Simulation summary

Q: What does DFT (PBEsol) give for tetragonal CaCuAsN (P4/nmm, no. 129)?
A: The lowest optical phonon frequency at Γ (imaginary shown as negative) is 86.66 cm⁻¹, the basal-plane resistivity due to electron-phonon scattering at 300 K is 10.93 μΩ cm, the c-axis ρ_e-ph at 300 K is 158.9 μΩ cm, the electron-phonon coupling constant λ is 0.234 and the electron mean free path at 300 K is 13.02 nm.

Task: estimate the DFT (PBEsol) result for orthorhombic Fe2Co2NiPt3 (Fmmm, no. 69).
Answer: volume per atom 12.6 Å³ per atom

Task: estimate the r2SCAN meta-GGA result for Heusler ZrPd2Al.
Answer: near-Fermi-level density of states (DOS, window half-width ≈ 0.2 eV) 0.651 states/eV per atom and mean Fermi velocity ⟨v_F⟩ 4.170 10⁵ m/s

Q: What does DFT (PBEsol) give for monoclinic K2NiF2Br2 (C2/m, no. 12)?
A: The magnetic moment is 0.29 Bohr magnetons per atom.